Simulation summary

## AgSnSb2Te4 [P2/m]
r2SCAN+rVV10 results
Ag 4d projected DOS at the Fermi level (states/eV per Ag atom): 0.019
Sn 5s projected DOS at the Fermi level (states/eV per Sn atom): 0.029
Sn 5p projected DOS at the Fermi level (states/eV per Sn atom): 0.97
Sb 5s projected DOS at the Fermi level (states/eV per Sb atom): 0.015
Sb 5p projected DOS at the Fermi level (states/eV per Sb atom): 1.07
Te 5s projected DOS at the Fermi level (states/eV per Te atom): 0.069